Calculated properties

gas-phase dissociation PCl2(NEtMe) → PCl(NEtMe) + Cl
functional: B2GP-PLYP-D3(BJ)//ωB97X-D3(BJ)
remark: not checked against measurements
bond dissociation energy at 0 K: 3.43 eV

adlayer of OH on Si-terminated IrSi(011) (axes b < a < c), A = 1.57 nm²
functional: RPBE//rev-vdW-DF2
remark: not checked against measurements; the surface itself rearranges; at best metastable in rev-vdW-DF2; lies above a mixture of thinner and denser layers in rev-vdW-DF2; may be far too high, as forms that rebuild the surface were set aside
average formation energy per adsorbed species at 7.6 per square nanometre, relative to H2O and H2 in the gas phase: -0.52 eV

ferroelectric LiTaO3 in R3c, P on O's site
functional: DD-RSH-CAM
remark: an unsure finite-size correction; this method missed its lab check
(7+/3+) level relative to the valence band maximum: 3.96 eV
(7+/3+) level's depth below the conduction band minimum: 2.67 eV

wurtzite AlN with Mg on 25% of the cation sites and Mo on 8.33% of the cation sites, stress-free, one quasi-random Al32Mg12Mo4N48 cell, lowest unconstrained path found for polarization reversal in 48 formula units
functional: LDA
remark: not checked against measurements; may be too low
polarization reversal barrier: 79.5 meV per formula unit

BPSG dielectric containing three boron and two phosphorus atoms per 14 silicon atoms (represented by Si28B6P4O75), reaction P=O + NH3 → P(NH2)-OH of one molecule with one P=O bond, at one 1.45 Å bond picked for a low transition state, with the attacked P bonded to O at 1.45, O at 1.56, O at 1.57 and O at 1.58 Å, and the double bond's O to P at 1.45 Å, the 2nd of 2 such
functional: r2SCAN+rVV10
remark: the glass is a bond-switching model
zero-point contribution to the precursor-state energy (referenced to the gas-phase molecule and pristine glass): 0.06 eV
ΔE_ZPE at the TS (vs. free gas + empty glass): -0.01 eV
zero-point contribution to the energy of reaction (referenced to the isolated molecule and pristine glass): 0.10 eV

w-Ga0.75Sc0.25N:La with La at 16.7% of cation sites, fully relaxed Ga28Sc12La8N48 supercell, one special quasi-random structure
functional: r2SCAN+rVV10
mean Born effective charge of Ga, ⊥ c: 2.74 e
mean Z*33 of Ga (3 ∥ c): 2.80 e
mean Born effective charge of La, ⊥ c: 3.89 e
mean Z*33 of La (3 ∥ c): 4.00 e
mean Born effective charge of Sc, ⊥ c: 3.11 e
mean Z*33 of Sc (3 ∥ c): 3.39 e

single cobalt adatom on bare TiN(111) ending in Ti
functional: transition-state theory on RPBE with rev-vdW-DF2's prefactor
remark: the same calculation in r2SCAN+rVV10 missed its lab check on barriers; functionals disagree on its spin; the slab's magnetism may be an artefact; only a scale, as the barrier is under 3 kT
adatom hop rate per path along the easy diffusion direction at 250 °C: 1.1e+11 s⁻¹
adatom hop rate per path along the easy diffusion direction at 400 °C: 2.1e+11 s⁻¹

the reaction Ru(dmbd)(CO)3* → Ru(CO)3* + dmbd* on Al-terminated RuAl(100), dmbd: 2,3-dimethylbutadiene
functional: harmonic transition-state theory on RPBE//rev-vdW-DF2
remark: DFT didn't follow the whole path
base-10 logarithm of the per-site reverse rate constant in s⁻¹ at 300 °C and unit coverages: -16.2
log10 of the reaction probability per incident gas molecule at 300 °C: -11.3

adsorbate-free Ir(111), Al atom (in AlCl2; bonded to 2 Cl, and to 3 Ir of the surface) of the adsorbed product of the step AlCl3 → AlCl2* + Cl*, surface coverage 0.98 nm⁻²
functional: r2SCAN ΔSCF on r2SCAN+rVV10 geometries
remark: its lab check passed, but had no case like this; its calibration, in a metal, may not carry over; the product may have lower forms
EB(Al 2p3/2) (EF = 0, calibrated to one experimental line): 73.07 eV

gas-phase reaction MoO2Cl2 + HF → MoO2FCl + HCl
functional: CCSD(T)//PBE0-D3(BJ)
remark: not checked against measurements; the barrier from the reactants' complex may be much higher
one-step activation enthalpy at 298 K relative to the separated reactants: 43.8 kJ/mol

am-SiO2 with a surface OH concentration of 4.1 per nm², surface O atom (bonded to H and Si, and to Al of the adsorbate; donating an H bond to O; 0.1 Å below the adsorbate-free surface's top heavy atom) beside intact adsorbed AlCl3, surface coverage 0.69 nm⁻²
functional: r2SCAN on r2SCAN+rVV10 geometries
remark: one small patch, and a learned potential made the glass; the surface is metastable, as it has a lower form
Bader charge on O in the ground state: -1.57 e
final-state partial charge on O from Bader analysis, including the charge of the core hole: -0.91 e

CH3CH2CH adsorbed on Ni-terminated δ-Ni2Si(100) (axes b < a < c)
functional: rev-vdW-DF2
remark: this method missed its lab check
formation energy relative to CH4(g) and H2(g): 2.04 eV